First-principles data

* half-Heusler SnPtTi: the RPA on formation and cohesion (on PBE's orbitals) random-phase-approximation (RPA) formation energy -0.90 eV/atom
* chalcopyrite GaAgTe2: the RPA on formation and cohesion (on PBEsol's orbitals) random-phase-approximation (RPA) formation energy -0.33 eV/atom, cohesive energy E_coh from ACFDT-RPA 2.74 eV/atom [experiment: formation enthalpy -140.2 kJ/mol, cohesive energy 2.81 eV per atom (heat of atomization)]